Within RPBE at r2SCAN's lattice, the Sr-H pair (Sr_La–H_i) in rhombohedral perovskite LaAlO3 (charge 0, C1 symmetry) is found to have a hydrogen–oxygen bond distance in the defect center of 0.991 Å and a d(H···O) from the defect H to the closest acceptor it faces of 1.729 Å.

Within HSE06 ΔSCF on r2SCAN+rVV10 geometries, a C atom (in C3H8N; bonded to 3 H and N) of the adsorbed product of the step Si-H* + Hf(NEtMe)4 → Si-NEtMe* + HfH(NEtMe)3 on Si(100)-(2×1), with one H on each dimer atom (coverage 0.85 per nm²) (remark: not checked against measurements; the product may have lower forms) is found to have a core-level shift of C 1s, referenced to C bonded to 3 H and N in isolated Hf(NEtMe)4, mean of 4 such atoms of -0.61 eV.

An ordered monolayer of the phosphonic acid C18H39O3P (R-PO(OH)2 → RPO3H* + H*, R = octadecyl, H* on a surface anion) on bare rutile TiO2(110) (3.49 molecules per nm², 2 per cell) was studied in r2SCAN+rVV10 on rev-vdW-DF2 geometries (remark: this kind of calculation missed its lab check; sensitive to the slab's thickness; such changes were mostly too negative; protons moved, so the layer isn't quite the equation's product), where its coating-induced work function change Δφ from the vacuum level shift under flat-band conditions equals -1.42 eV.

A surface Co atom (bonded to 9 Co, and to 2 C of the adsorbate; 0.2 Å above the adsorbate-free surface's top heavy atom) beside the adsorbed product of the step ZnEt2 → ZnEt* + Et* on Co(0001) (clean surface) (coverage 1.19 per nm²) was studied in PBEsol ΔSCF on r2SCAN+rVV10 geometries (remark: its lab check passed, but had no case like this; the product may have lower forms; about the mean of a spin-split line), where its Co 2p3/2 CLS relative to the substrate component equals -0.12 eV.

N adsorbed on Cu(110) (1.8 N atoms/nm², most stable site) was studied in rev-vdW-DF2, where its ν_min(N) (lowest of 3 modes, fixed host) equals 323 1/cm, its second lowest of the three N normal-mode frequencies in a rigid host equals 356 1/cm and its ν_max(N) (highest of 3 modes, fixed host) equals 406 1/cm.

single Hf atom on suspended graphene with a hexavacancy (one C6 ring missing) whose 6 rim atoms are each saturated with one F was studied in r2SCAN+rVV10 (remark: not checked against measurements; a trap on the path costs more to leave), where its trans-sheet penetration energy barrier measured from the as-landed position equals 0.36 eV.

An interstitial Ar atom (Ar_i) in Pd (space group Fm-3m, cubic) (most stable site, Ar takes a site of Pd and pushes that atom out, Ar next to 13 Pd, host Pd displaced off the lattice sites, Ar taken from Ar gas) was studied in r²SCAN (remark: not checked against measurements; run without spin, though r2SCAN would give the crystal moments; the small cell strains the interstitial, raising its energy), where its solution energy E_sol excluding zero-point energy equals 8.36 eV and its ZPE-corrected solution energy equals 8.39 eV.

Within r²SCAN, C-doped GaSb (F-43m, 6.25% of Sb sites substituted, 1.1×10²¹ cm⁻³) (periodic array of neutral dopants, at the undoped r2SCAN+rVV10 lattice, no spin-orbit coupling) (remark: not checked against measurements) is found to have a shift of the valence band maximum on doping, referenced to the host atomic cores of 0.008 eV, a spectral weight retained by the valence band edge of 91 %, a C-projected weight of the valence-band edge of 2.4 %, a doping-induced conduction band edge shift (aligned at the host cores) of -0.443 eV, an unfolded spectral weight of the conduction band minimum of 80 % and a projection of the CBM state onto C of 5.2 %.

gaseous GeCl3(OiPr) (name: trichloro(isopropoxy)germane) was studied in binary-encounter-Bethe (BEB) theory on G0W0 levels//ωB97X-D3(BJ) (remark: not checked against measurements), where its total electron-impact ionization cross section at 12 eV equals 0.0841 Å², its total electron-impact ionization cross section at 15 eV equals 2.28 Å², its total electron-impact ionization cross section at 20 eV equals 7.61 Å², its total electron-impact ionization cross section at 30 eV equals 15.2 Å², its total electron-impact ionization cross section at 50 eV equals 21.5 Å² and its total electron-impact ionization cross section at 70 eV equals 22.8 Å².

A hydroxyl's O at interstitial H (charge +1) in In-Ga-O in the amorphous phase (In:Ga at. ratio 3:1) was studied in LAK with a full core hole on r2SCAN geometries (remark: such values missed their lab check; a learned potential made the glass; some sites aren't minima in HSE06; some sites include a lasting rearrangement of the glass), where its mean E_onset at the O K edge (3 sites bonded to 1 In + 1 Ga, threshold 0.25 Mb, broadening 1 eV, calibrated to expt. ZnO peak) equals 533.36 eV, its spectral center of mass of the oxygen K-edge XAS within 528–548 eV, after 1 eV broadening and alignment to the measured ZnO peak, mean over 33 sites equals 539.30 eV, its min E_centroid across 33 sites for O K-edge XAS (528–548 eV, 1 eV broadening, calibrated on the measured ZnO peak) equals 538.80 eV, its O K-edge absorption centroid (528–548 eV, 1 eV broadening, calibrated to the measured ZnO peak, maximum over 33 sites) equals 540.31 eV, its dispersion (1 s.d.) of oxygen K-edge X-ray absorption centroids across 33 sites equals 0.34 eV and its site-averaged O K-edge NEXAFS centroid for the 9 atoms with a first coordination shell of 2 In and 1 Ga (528–548 eV window, 1 eV broadening, calibrated to the experimental peak position of ZnO) equals 539.50 eV.

the NH3-facilitated splitting of the Si–N linkage of Si(NHSiH3)(OH)2-NHSiH3 (a molecular model of silicon nitride) by water in aqueous media (3 further explicit waters, etchant at 1 mol/L, associative path) was studied in r2SCAN-D4/SMD//B3LYP-D4 (remark: this method missed its lab check; ωB97M-V's Si-N barriers are far below those from measured etch rates), where its Gibbs free energy of activation ΔG‡ at 25 °C for the greatest climb from the reactants or any previously reached minimum equals 50.2 kJ/mol and its log10 of the pseudo-first-order Eyring rate constant per bond in s⁻¹ at 25 °C and 1 mol/L etchant equals 4.0.

Within r²SCAN, an In atom (with a share of the trapped electrons; neighbours O at 2.18, 2.21, 2.23 and 2.32 Å; nearest metal In at 3.19 Å; 1.69 Å from the defect) at an O vacancy (charge 0; the missing O was bonded to 3 In; nearest metals In at 1.7 Å, In at 2.0 Å, In at 2.3 Å, Ga at 3.0 Å and Ga at 3.5 Å) in amorphous indium gallium zinc oxide with an atomic ratio of In:Ga:Zn = 3:2:1 (remark: a learned potential made the glass) is found to have an increase in s-electron count within the atomic sphere relative to the same atom without the defect of 0.14.

Within r²SCAN, N diffusion along the coincidence interface of Ir(111) with N-terminated WC-type TaN(0001) (matched at 16:13 surface cells, rotated by 13.9°, TaN strained by 2.7% and 2.7%) (remark: this method missed its lab check; an idealized interface; some host atoms leave their sites in the lowest form) is found to have an interstitial N migration energy along [-101] of 1.18 eV and an interstitial N migration energy along [1-21] of 1.18 eV.

Within PBEsol ΔSCF on r2SCAN+rVV10 geometries, a Ru atom (bonded to 8 C) of intact adsorbed RuCpEt(CO)2 on hydroxylated monoclinic HfO2 (-111) facet with 2.3 terminal OH and 2.3 μ-OH groups per nm² (coverage 0.76 per nm²) (remark: not checked against measurements; less sure for a transition metal in a compound) is found to have a core-level Ru 3d5/2 binding-energy shift (relative to Ru bonded to 8 C in gaseous RuCpEt(CO)2) of -0.07 eV.

Within optB88-vdW//rev-vdW-DF2, bond scission in Al(CH3)3* to give Al(CH3)2* and CH3* on Mo(321) with a pre-existing (CH3)3CN adlayer of density 3.0 nm⁻² (1.67 nm² cell) (remark: the same calculation in rev-vdW-DF2 missed its lab check on clean surfaces' barriers; the layer has a lower arrangement that the search missed; the layer rearranges into a higher form than its reference, and a lower one may exist; the search may have missed a lower arrangement of the layer; the clean surface's cell may differ in width; the clean surface's value is doubtful) is found to have a ΔΔE_TS (covered − clean, each vs. gas phase) of 1.41 eV.

a germanium dangling bond with two Si back-bonds and one Ge back-bond near the SiO2/Si0.5Ge0.5(001) interface, Si0.5Ge0.5 relaxed (0.5 Å into the Si0.5Ge0.5 from interface 2, total charge 0, reaction: Ge• + H2 → Ge-H + H) was studied in r2SCAN+rVV10 (remark: one path at one site in one model; the same calculation in HSE06 missed its lab check), where its reaction energy for infinitely separated reactants and products equals 1.31 eV.

Within optB88-vdW//rev-vdW-DF2, SiH2I coadsorbed with a pre-existing N(CH3)2 adlayer (3.7 per nm²) on Si-terminated C54-TiSi2(111) (1.36 nm² cell) (remark: the same calculation in rev-vdW-DF2 missed its lab check on clean surfaces) is found to have an E_f [SiH4(g)/HI(g)/H2(g) reference] of -1.08 eV and a change in adsorption energy relative to the clean surface (positive = weaker binding) of 0.37 eV.

An O atom (bonded to 4 Ga; 3.84 Å from the defect) at an O vacancy (charge +2; the missing O was bonded to 3 Ga; nearest metals Ga at 1.6 Å, Ga at 2.1 Å, Ga at 2.2 Å, Ga at 3.1 Å and Ga at 3.3 Å) in amorphous Ga2O3 was studied in LAK on r2SCAN geometries (remark: such values missed their lab check; a learned potential made the glass; includes a lasting rearrangement of the glass; the sign means little, as η is near 1), where its electric quadrupole coupling constant C_Q of the O-17 nucleus equals -3.06 MHz.

the O interstitial near the interfaces of a HfO2/SiO2/Si(001) gate stack (1.9 Å into the amorphous HfO2 from interface 2, the first interface of SiO2 with HfO2, bonded to 2 Hf + 1 O at charge 0, bonded to 3 Hf at charge -2, Fermi level at the VBM of Si, against O2 molecules) was studied in HISS (remark: one site in one model; not checked against measurements), where its E_f (q = 0) equals 0.38 eV and its E_f (q = -2) equals -2.16 eV.

Within PBEsol on r2SCAN geometries, Sc on Si's site in NbSi2 (space group P6222) (rich limits set by the pure elements or spontaneous vacancies, ignoring other compounds) (remark: not checked against measurements) is found to have a solution energy of Sc under Nb-rich conditions, relative to bulk Sc of 0.50 eV and a solution energy of Sc under Si-rich conditions, relative to bulk Sc of 1.49 eV.

The N-vacancy pair (N_O–v_Al) in θ-Al2O3 (charge -2, spin 1, on the Al site with 4 O at a mean 1.77 Å and the O site with 3 Al at a mean 1.83 Å, about Cs symmetry, nucleus: O with 3 Al at 1.76 to 1.85 Å, 2.7 Å from the atom with the most spin, mean of 2 alike) was studied in HSE06, where its oxygen-17 hyperfine interaction tensor eigenvalue closest to zero equals -3.09 MHz, its ¹⁷O HFC principal value Aii (second largest in magnitude) equals -3.22 MHz, its ¹⁷O HFC principal value Aii (greatest in magnitude) equals -9.61 MHz and its core-polarisation term of the isotropic ¹⁷O HFCC equals 1.38 MHz.

Within harmonic transition-state theory on optB88-vdW//rev-vdW-DF2, chlorine transfer to the surface (SiH3Cl* → SiH3* + Cl*) on tetragonal MoSi2(112) with Si termination and an initial Cl adatom density of 8.1 nm⁻² (1.24 nm² cell) (remark: the same calculation in rev-vdW-DF2 missed its lab check on clean surfaces' barriers; the surface itself rearranges; the layer has a lower arrangement that the search missed; may include a further rebuilding of the surface) is found to have a lg(k_fwd/s⁻¹) at 200 °C of -14.9, a lg(k_fwd/s⁻¹) at 300 °C of -10.3 and a lg(k_fwd/s⁻¹) at 400 °C of -7.0.

Within r²SCAN, zinc blende GaN co-doped with 4.17% Ca and 4.17% Sn on the cation sites (stress-free, one quasi-random Ga44Ca2Sn2N48 cell) (remark: not checked against measurements) is found to have an E − Ewz of 28.8 meV per formula unit.

An N atom (bonded to N and O) of intact adsorbed N2O on bare GaN(10-10) surface (coverage 1.01 per nm²) was studied in r2SCAN ΔSCF on r2SCAN+rVV10 geometries (remark: not checked against measurements; less sure, as electrons probably drifted into a level that the hole pulls down), where its core-level N 1s binding-energy shift (relative to N bonded to N and O in gaseous N2O) equals -7.20 eV and its final-state (screening) part of the N 1s shift (relative to N bonded to N and O in gaseous N2O) equals -3.48 eV.

the dissociation of adsorbed RhF6 into adsorbed RhF5 and F on B-precovered Rh(111) (23.8 B atoms per nm²) (1.01 nm² cell) was studied in rev-vdW-DF2 (remark: this method missed its lab check on clean surfaces' barriers; the layer has a lower arrangement that the search missed; the surface itself rearranges; counts from the reactant's rearranged layer; it binds differently on the clean surface), where its ΔΔE_TS (covered − clean, each vs. gas phase) equals -3.46 eV.

A Pb-on-Zn substitution (Pb_Zn) in ZnO (net spin 1 μB at charge +1 and 0 μB at charge 0) was studied in DD-r2SCAN (remark: such values missed their lab check), where its Franck–Condon energy EFC in final charge state +1, from the ground-state geometry of initial charge state 0 equals 0.82 eV, its electron–phonon coupling strength (Huang–Rhys factor) in charge state +1, from the geometry of charge state 0 equals 19, its effective mode energy in charge state +1, one-dimensional +1/0 configuration coordinate equals 39 meV, its Franck–Condon energy EFC in final charge state 0, from the ground-state geometry of initial charge state +1 equals 0.78 eV, its electron–phonon coupling strength (Huang–Rhys factor) in charge state 0, from the geometry of charge state +1 equals 19 and its effective mode energy in charge state 0, one-dimensional +1/0 configuration coordinate equals 36 meV.

Within r²SCAN, an O atom (bonded to 1 In and 3 Zn; 3.44 Å from the defect) at an O vacancy (charge 0; the missing O was bonded to 1 In and 3 Zn; nearest metals Zn at 1.8 Å, Zn at 1.9 Å, In at 2.2 Å, Zn at 2.8 Å and Zn at 3.4 Å) in In-Zn-O in the amorphous phase (In:Zn at. ratio 1:3) (remark: such values missed their lab check; a learned potential made the glass) is found to have an electric quadrupole coupling constant C_Q of the O-17 nucleus of 0.88 MHz and a quadrupole asymmetry parameter η of 0.86.

a shorted capacitor of polar (Pca21) ZrO2 (001) between RhAl(110) electrodes (8 cation planes thick, CsCl-type RhAl strained to fit the film, abrupt single-domain model, polarization counted from cubic fluorite, polarized from bottom to top, with one O moved from the film's outermost layer into the electrode at the bottom interface, one per 80 Å², neutral cell) was studied in r2SCAN+rVV10 (remark: this method missed its lab check; the moved atom left the layer that it was put in), where its energy with that O displaced into the electrode, relative to leaving it in place equals 1.39 eV.

An ordered monolayer of the phosphonic acid C8H19O3P (R-PO(OH)2 → RPO3H* + ½ H2, R = octyl) on bare RuAl(110) (3.99 molecules per nm², 1 per cell) was studied in rev-vdW-DF2 (remark: this kind of calculation missed its lab check; r2SCAN+rVV10's magnetism here may be an artefact), where its adlayer thickness from the outermost atom of the uncoated surface to that of the adsorbates, disregarding hydrogen equals 10.1 Å.

An O atom (bonded to 2 In and 1 Ga; 3.63 Å from the defect) at interstitial H (charge +1; as a hydroxyl; nearest metals In at 2.7 Å, In at 2.8 Å, In at 3.0 Å, Ga at 3.2 Å and Ga at 3.3 Å) in low-density amorphous InGaZnO4 (5.53 g/cm³) was studied in HSE06 on r2SCAN geometries (remark: such values missed their lab check; a learned potential made the glass; includes a lasting rearrangement of the glass), where its electric quadrupole coupling constant C_Q of the O-17 nucleus equals 5.26 MHz.

S_Co at the Σ3 (112)[1-10] STGB in fluorite-type CoSi2 (0.96 solute atoms per nm²) was studied in GGA-PBEsol (remark: not checked against measurements), where its minimum E_seg with respect to an equivalent bulk CoSi2 site (negative if bound) equals -0.51 eV.

the aqueous cleavage of the Si-O bond of Si(OH)-O at a corner of the cage Si4O6, whose other corners bear H (a cluster model of SiO2) by water (helped by H3PO4) (3 further explicit waters, etchant at 1 mol/L, associative path) was studied in PBE0-D3(BJ)/SMD//B3LYP-D4 (remark: this method missed its lab check), where its complexation free energy at 25 °C (reactant complex minus separated reactants) equals 12.3 kJ/mol, its ΔG of TS1 for Si-O bond formation at 25 °C with respect to the separate reactants equals 47.9 kJ/mol, its free energy ΔG of the reaction intermediate referenced to infinitely separated reactants (adduct, 25 °C) equals 41.4 kJ/mol, its Gibbs free energy of TS2 (Si–O bond cleavage with 2 H transfers) relative to the separated reactants at 25 °C equals 57.7 kJ/mol and its Gibbs free energy of the product complex relative to the separated reactants at 25 °C equals -46.1 kJ/mol.